Computed values

crystal  symmetry  functional  result
RbMnN3O6  R3, #146  r2SCAN+U  average Rb Bader charge 0.91 e; average Mn Bader charge 1.55 e; average N Bader charge 0.45 e; average O Bader charge -0.64 e
Ti-Zn compound TiZn3  P63/mmc, #194  r²SCAN  imaginary part of the interband dielectric function at 0.5 eV 35; imaginary part of the interband dielectric function at 0.75 eV 43; imaginary part of the interband dielectric function at 1 eV 33; imaginary part of the interband dielectric function at 1.25 eV 28; imaginary part of the interband dielectric function at 1.5 eV 25; imaginary part of the interband dielectric function at 2 eV 15
Na2InVF6 (sodium indium vanadium fluoride)  P1, #1  r2SCAN+U  atomic volume 15 Å^3/atom
TlS (thallium sulfide)  R-3m, #166  r2SCAN+rVV10  optical absorption per unit volume of a small spherical particle in water between 400 and 700 nm 11 μm²/μm³; optical absorption per unit volume of a small spherical particle in water between 700 and 1350 nm 3.3 μm²/μm³